First-principles data

According to rev-vdW-DF2, Mo(HI)NI bound to the (001) face of β-Mo2N terminated by both molybdenum and nitrogen (remark: some starts fell apart, so it may be short-lived) has a nearest-neighbour Mo_ads–N_surf distance of 2.15 Å, a shortest bond between an Mo atom of the adsorbate and an Mo atom of the surface of 2.29 Å, a nearest-neighbour I_ads–Mo_surf distance of 2.89 Å, a nearest-neighbour N_ads–Mo_surf distance of 2.00 Å, a longest molybdenum-iodine bond length in the adsorbate of 2.91 Å and a length of the I–H bond in the adsorbed state of 1.67 Å.